Simulation summary

compound, symmetry, case, method, result
Cr₅Lu₇O₁₈, #14, compare: mixture, RPBE against the same mixture, RPBE formation energy with respect to the mixture of competing phases 39 meV/atom
CuLi₂O₄P, #121, -, r2SCANh, calculated band gap Eg 2.8 eV
CuF₆GaK, #113, -, HSE06+D3, calculated band gap Eg 4.7 eV
AsAuEu₂, #166, -, DFT-PBE, cell volume per atom 30 Å^3/atom